formula, symmetry, case, method, result, lab value
Ag(001) surface, "Fm-3m, no. 225", thickness t = 12.2 Å, PET-OMAD-S (machine-learned potential), surface energy per unit area 1.2 J m⁻², Ag (Fm-3m): mean surface energy = 1.14 J/m² (crystal-vapor)
ordered MoTe0.75S1.25, "Cm, no. 8", "Sc_Mo (next to 4 S and 2 Te), doped with 12.5% scandium", r2SCAN+D3(BJ), a-axis lattice constant 26.71 Å; lattice parameter b 3.299 Å; lattice constant c 5.788 Å; ⟨d⟩ from the doped site to its 6 NNs 2.620 Å; per-atom volume change ΔV/V0 1.263 %, -
CsKO (cesium potassium oxide), "F-43m, no. 216", "(110) face, thickness t = 4.7 Å", PBE+D3(BJ), electron affinity χ 1.2 eV, -
CsRbZrF6 (cesium rubidium zirconium fluoride), "P-3m1, no. 164", -, PBEsol, ΔHf -3.4 eV per atom, -